First-principles data

| crystal | space group | functional | shear modulus [GPa] | Young's modulus [GPa] |
|---|---|---|---|---|
| BeB2O4 | Pna21 | r2SCAN | 162 | 385 |
| IrRh4Zr | P4/mmm, tetragonal | r2SCAN | 139 | 354 |
| chromium selenide bromide (CrSeBr) | Pmmn, orthorhombic | r2SCAN+rVV10 | 24 | 58 |
| PoTe2 | P-3m1, trigonal | r2SCAN+D4 | 14 | 36 |